Simulation summary

## Ti3MoN4 (space group Pm-3m)
r2SCAN results
G-modulus: 167 GPa
Young's modulus: 425 GPa

## orthorhombic Ti2O3 (space group #71)
r²SCAN+U results
G-modulus: 81 GPa
Young's modulus: 213 GPa
experiment: Ti2O3 (α-Al2O3 type, R-3c): shear modulus 94.51 GPa (296 K, Hill average of single-crystal constants, ultrasonic pulse)

## trigonal Ta2Zn2LiF15 (space group #158)
r2SCAN results
G-modulus: 14 GPa
Young's modulus: 35 GPa

## hexagonal SnCuLa3Se7 (space group #173)
r²SCAN+rVV10 results
G-modulus: 27 GPa
Young's modulus: 70 GPa

## NaLiAl2Te4 (space group I-4)
r²SCAN+rVV10 results
G-modulus: 9 GPa
Young's modulus: 25 GPa

## orthorhombic VTaO5 (space group #62)
r²SCAN+U+rVV10 results
G-modulus: 45 GPa
Young's modulus: 120 GPa

## tetragonal ordered Ta0.5Nb0.5Au (space group #99)
r2SCAN results
G-modulus: 31 GPa
Young's modulus: 89 GPa

## triclinic V7SiO20 (space group #2)
r²SCAN+U results
G-modulus: 21 GPa
Young's modulus: 50 GPa

## hexagonal ordered TlIn0.75Al0.25S2 (space group #194)
r²SCAN+rVV10 results
G-modulus: 29 GPa
Young's modulus: 74 GPa

## tetragonal CaGeN2 (space group #122)
r2SCAN results
G-modulus: 55 GPa
Young's modulus: 144 GPa

## Sc2BiSe (space group R-3m)
r2SCAN results
G-modulus: 45 GPa
Young's modulus: 111 GPa

## tetragonal AlPt5Ta (space group #123)
r2SCAN results
G-modulus: 105 GPa
Young's modulus: 272 GPa